First-principles data

SiO2(101) surface (α-cristobalite) bearing 4.9 OH/nm² as single silanols, reaction O-AlEt2* → O-AlHEt* + CH2=CH2 (β-hydride elimination; following O-H* + AlEt3 → O-AlEt2* + C2H6; the grafted Al is bonded to one O and one OH of the surface), 1.63 nm² supercell by transition-state theory on r²SCAN+rVV10 (remark: not checked against measurements) => decadic logarithm of the kinetic constant for passing over the barrier, k in s⁻¹, at 100 °C -12.3, decadic logarithm of the kinetic constant for passing over the barrier, k in s⁻¹, at 200 °C -6.9, decadic logarithm of the kinetic constant for passing over the barrier, k in s⁻¹, at 300 °C -3.3, decadic logarithm of the kinetic constant for passing over the barrier, k in s⁻¹, at 400 °C -0.8
Si(100)-(2×1), with one H on each dimer atom, etch step (*Si)2(*SiH)SiH + HF(g) + HF(g) → (*Si)2(*SiH)SiF + HF(g) + H2(g) (HF replacing H, with a second HF as the proton's relay), 1.18 nm² cell by transition-state theory on ωB97M-V//r²SCAN+rVV10 (remark: r2SCAN+rVV10 missed its lab check on barriers) => common logarithm of the elementary-step rate constant in s⁻¹ at 25 °C, referenced to the adsorbed state -10.7, common logarithm of the elementary-step rate constant in s⁻¹ at 250 °C, referenced to the adsorbed state -1.2, common logarithm of the elementary-step rate constant in s⁻¹ at 600 °C, referenced to the adsorbed state 3.8
H-terminated Si(001)-(2×1), reaction Si3H8(g) + H* → Si2H5* + SiH4(g) (exchange with a surface group; the molecule's Si atom gives one of its own H atoms to the leaving group, and takes the surface's) at a surface Ge atom next to Ge, 2.36 nm² supercell by transition-state theory on HSE06-D3(BJ)//r²SCAN+rVV10 (remark: not checked against measurements) => log k (base 10, s⁻¹) referenced to the adsorbed state, T = 800 °C 4.2, log k (base 10, s⁻¹) referenced to the adsorbed state, T = 1000 °C 5.5